DFT results

vdW-DF run on TaSn2S4Se2 in No. 12, neutral missing sulfur atom (next to 1 Sn and 2 Ta), 27-atom supercell finished: mean density of states in a window of roughly ±0.4 eV centred on E_F = 0.273 states/eV per atom
MACE-MPA-0 (machine-learned potential) run on SrCa2Pd2 in P4/mbm, (100) surface, 15.8 Å film finished: surface energy per unit area = 0.55 J/m^2
LDA run on ThCr2Si2-type NpCo2Si2, aluminum dopant on a cobalt site, dopant: Al, 25% (remark: not the ground state) finished: mean density of states in a window of roughly ±0.4 eV centred on E_F = 1.699 states/eV per atom, near-E_F spin polarization = 60.40 %, net magnetic moment of the simulation cell (spin only) = 6.53 μB, maximum atom-resolved spin moment = 3.209 μB
HISS run on Sn7C in No. 215 finished: computed band gap = 0.00 eV
GGA-PBEsol run on Ni3Cu2Al in No. 164 finished: ΔE_f = -0.26 eV/atom
r²SCAN run on CrCo3 in No. 194, neutral hydrogen interstitial, 24-atom supercell (remark: doubtful) finished: mean density of states in a window of roughly ±0.4 eV centred on E_F = 0.768 states/eV per atom, near-E_F spin polarization = -61.34 %, net magnetic moment of the simulation cell (spin only) = 7.275 μB, maximum atom-resolved spin moment = 2.926 μB
LDA run on chalcopyrite ZnGeSb2 in No. 122, tellurium dopant on an antimony site, 1 in every 16 substituted (remark: doubtful: it includes the strain energy of another functional's geometry) finished: ΔE_sub = 0.15 eV
GGA-PBEsol run on Mg2InBi in Pmmn, (100) surface, 10.5 Å film finished: computed band gap = 0.00 eV
r2SCAN+SOC run on YScPt in No. 189 (remark: doubtful: it includes the strain energy of another functional's geometry) finished: ΔE_f = -1.05 eV/atom
GGA-PBEsol run on lithium chromium pyrophosphate in No. 4, neutral missing lithium atom, 44-atom supercell finished: net magnetic moment of the simulation cell (spin only) = 11 μB, maximum atom-resolved spin moment = 2.380 μB
rVV10 run on ZrS2 in Cmc21 finished: volume = 23.4 A^3/atom
OFR2 run on Sr4Ti2MoRuO12 in I4/mmm (remark: doubtful: it includes the strain energy of another functional's geometry) finished: energy relative to the composition-weighted average of Sr2TiRuO6 and Sr2TiMoO6 in their P4/mmm forms = -44.46 meV/atom
TM run on Sr2AlTe4 in P21/m finished: computed band gap = 0.00 eV
HSE06 run on rock-salt CaTe in Fm-3m finished: elastic-constant Debye temperature T_D = 251.9 K
TM run on YbScBi4O8I2 in I4/mmm (remark: doubtful: it includes the strain energy of another functional's geometry) finished: energy relative to the composition-weighted average of YbBi2O4I and ScBi2O4I in their P4/mmm forms = -7.560 meV/atom
GGA-PBEsol run on Y3Mn2Ge7 in No. 10, neutral missing manganese atom, vs. pure elements, 24 atoms/cell finished: energy of formation = 0.73 eV
PET-MAD-S 1.6 (machine-learned potential) run on HfNi4Al3 in No. 166, gallium dopant on an aluminum site (8-fold site), 1 in every 12 substituted finished: ΔE_sub = 0.61 eV
HSE06 run on Pd6NiAg in P4/mmm, neutral Pd vacancy (next to 4 Ni and 8 Pd), 32-atom cell finished: mean density of states in a window of roughly ±0.4 eV centred on E_F = 0.453 states/eV per atom, near-E_F spin polarization = -49.80 %, net magnetic moment of the simulation cell (spin only) = 12.11 μB, maximum atom-resolved spin moment = 1.473 μB
vdW-DF2 run on Fe7Ni in P4/mmm finished: computed band gap = 0.00 eV
MACE-MPA-0 (machine-learned potential) run on VFeSb in No. 194, neutral vanadium antisite on the iron site, vs. pure elements, 36 atoms/cell finished: energy of formation = 0.07 eV
rVV10 run on VSn2S2Se4 in No. 8, atomically thin sheet, 2 monolayers finished: E_vac − E_F = 5.79 eV
r2SCAN+SOC run on HfTiAl2 in No. 123, neutral aluminum antisite on the titanium site, vs. pure elements, 32 atoms/cell (remark: doubtful: it includes the strain energy of another functional's geometry) finished: energy of formation = -0.02 eV
GGA-PBEsol run on NaCa3Bi2H(010) in No. 71, 9.4 Å thick film finished: computed direct band gap = 0.511 eV
GGA-PBEsol run on Sc4Pt2PdAg in R-3m, Zr substituting for Sc (8-fold site), 1 in 16 finished: mean density of states in a window of roughly ±0.4 eV centred on E_F = 0.737 states/eV per atom
LDA run on Rh2PtAl in No. 119 finished: mean density of states in a window of roughly ±0.4 eV centred on E_F = 1.006 states/eV per atom
LDA run on MgPb4Se5(100) in No. 12, 18.3 Å thick film (remark: doubtful: it includes the strain energy of another functional's geometry) finished: surface energy per unit area = 0.52 J/m^2
rVV10 run on Pb2GeBr6 in No. 162, atomically thin sheet, 4 monolayers finished: IP = 6.69 eV
r²SCAN run on manganese(II) fluorosulfate in No. 147, neutral copper interstitial, 33-atom supercell finished: net magnetic moment of the simulation cell (spin only) = 16 μB, maximum atom-resolved spin moment = 4.465 μB
GGA-PBEsol run on Au7CuAl2(100) in No. 139, 4.1 Å thick film finished: surface energy per unit area = 1.11 J/m^2
LDA run on Mo3VS4Te4 in No. 44, neutral missing tellurium atom (next to 1 Mo and 2 V), 24-atom supercell (remark: doubtful: the smearing may have much effect on the result) finished: net magnetic moment of the simulation cell (spin only) = 0.001 μB, maximum atom-resolved spin moment = 0.001 μB
r²SCAN run on Ru3Pt5 in No. 123, silver dopant on a ruthenium site (site 2 of 2), dopant: Ag, 8.33% finished: unit-cell parameter a = 2.737 Å, unit cell dimension c = 15.70 Å, mean dopant-site bond length (CN = 12) = 2.761 Å, per-atom volume change ΔV/V_0 = 0.717 %
r²SCAN run on PtNi2Cu3 in Pm finished: mean density of states in a window of roughly ±0.4 eV centred on E_F = 0.923 states/eV per atom